First-principles data

| Formula | Space group | System | Functional | Heat of solution of N on C's site [eV] | Heat of solution of N on C's site at saturation [eV] | Change of volume by one atom of N on C's site [Å³] |
|---|---|---|---|---|---|---|
| cubic TaC | - | single nitrogen impurity atom | r²SCAN | -1.34 | 0.36 | -0.6 |
| VTi₃C₄ | Cmmm | single nitrogen impurity atom | r²SCAN | -2.05 | 0.18 | -1.1 |
| Nb5C2 | C2/c | dilute N solute | DFT-LDA | -3.86 | -0.26 | -1.7 |